DFT results

With r2SCAN+rVV10, we obtain for the reaction MoO2Br2 → MoO2Br* + Br* on amorphous TiO2 surface with an OH density of 4.1 nm⁻² (cell footprint 1.46 nm²) (remark: one patch of a glass that a learned potential made) a newly formed Mo-O bond length in the product of 2.01 Å and a newly formed Br-Ti bond length in the product of 2.50 Å.

Calculations on the reaction O-MoCl2(OH)2* + H2O → O-MoCl(OH)3* + HCl (co-reactant's ligand exchange; following O-H* + MoCl5 → O-MoCl4* + HCl and then O-MoCl4* + H2O → O-MoCl3(OH)* + HCl and then O-MoCl3(OH)* + H2O → O-MoCl2(OH)2* + HCl; the grafted Mo is bonded to one O of the surface) on hydroxylated α-cristobalite SiO2(101) with 4.9 single silanols per nm² (cell cross-section 1.63 nm² parallel to the surface) with r2SCAN+rVV10 (remark: other bonds change too) yield a new Mo-O bond length in the product of 1.92 Å.

With r2SCAN+rVV10, we obtain for the reaction O-H* + MoOCl4 → O-MoOCl3* + HCl on TiN(111), with a full layer of O in the places of the next N, and H on one O in three (0.93 nm² cell) a newly formed Mo-O bond length in the product of 2.34 Å.

Calculations on the reaction Mo(CO)6 → Mo(CO)5* + CO on amorphous Ta2O5 surface with an OH density of 4.7 nm⁻² (cell footprint 1.27 nm²) with r2SCAN+rVV10 (remark: one patch of a glass that a learned potential made; the slab has a lower form) yield a newly formed Mo-O bond length in the product of 2.27 Å.